Calculated properties

With r2SCAN meta-GGA, we obtain for SrMg3TiN4 (Cm) (remark: signs depend on the cell's orientation) a piezoelectric strain coefficient d11 of -0.2 pC/N, a piezoelectric strain coefficient d12 of -0.6 pC/N, a piezoelectric strain coefficient d13 of 2.5 pC/N, a piezoelectric strain coefficient d15 of -0.6 pC/N, a piezoelectric strain coefficient d24 of -1.9 pC/N and a piezoelectric strain coefficient d26 of 2.1 pC/N.

Calculations on MoTeS (R3m) with r²SCAN+rVV10 and r²SCAN (remark: signs depend on the cell's orientation) yield a piezoelectric strain coefficient d15 of -6.6 pC/N, a piezoelectric strain coefficient d22 of -4.8 pC/N, a piezoelectric strain coefficient d31 of 0.4 pC/N and a piezoelectric strain coefficient d33 of -11.4 pC/N.

With r2SCAN meta-GGA, we obtain for HgP2 (Pna21) (remark: signs depend on the cell's orientation) a piezoelectric strain coefficient d15 of 0.7 pC/N, a piezoelectric strain coefficient d24 of 1.3 pC/N, a piezoelectric strain coefficient d31 of -1.9 pC/N, a piezoelectric strain coefficient d32 of -2.5 pC/N and a piezoelectric strain coefficient d33 of 1.3 pC/N.

With r2SCAN meta-GGA, we obtain for InNb3(PO4)6 (R3) (remark: signs depend on the cell's orientation) a piezoelectric strain coefficient d11 of 0.3 pC/N, a piezoelectric strain coefficient d14 of -1.4 pC/N, a piezoelectric strain coefficient d15 of 1.3 pC/N, a piezoelectric strain coefficient d22 of 0.6 pC/N, a piezoelectric strain coefficient d31 of 1.8 pC/N and a piezoelectric strain coefficient d33 of -1.9 pC/N.